r2SCAN gives interstitial C at the 104° (2 -3 5)/(-1 0 -1) asymmetric grain boundary in MnP-type NiSi (MLIP stability rank 1/147 (rank 1 most stable), solute coverage 0.79 atoms/nm²) (remark: not checked against measurements; may depend on the cell's size) a segregation energy from its most stable site in bulk NiSi (negative if bound) of -1.67 eV.